Computed values

compound, space group, system, method, remark, result
YIn2GaN4, #139, -, PET-OMAD-S (machine-learned potential), -, Voigt–Reuss–Hill shear modulus 104.2 GPa; Hill Young's modulus EH 260.4 GPa; stiffness matrix element C11 268.9 GPa; stiffness matrix element C12 90.85 GPa; stiffness matrix element C13 127.6 GPa; stiffness matrix element C33 359.5 GPa
FeCoPdCu, #47, -, SevenNet-l3i5 (machine-learned potential), doubtful: it relaxed to a cell whose proportions differ from the given one's by over 8%, lowest ω_opt(Γ) (< 0 if imaginary) 55.74 cm-1
NbReS3Se, P3m1, -, PBE+D3(BJ), -, average DOS within approximately ±0.2 eV of the Fermi level 0.778 states/eV per atom
ZrVC2, C2/m, +0.8% uniaxial strain along [100], r2SCAN, -, average volume per atom 11.0 Å³/atom
PbMgSSe, #25, -, PET-OMat-S (machine-learned potential), -, formation energy -0.81 eV per atom
Ge2Si, #119, +1% (001) biaxial strain, LDA, -, computed band gap 0.25 eV
WTaTe4, -, freestanding sheet, PBEsol, -, average DOS within approximately ±0.2 eV of the Fermi level 0.257 states/eV per atom
TaMnPb2Si2, #12, -, PBEsol, -, formation energy 0.31 eV per atom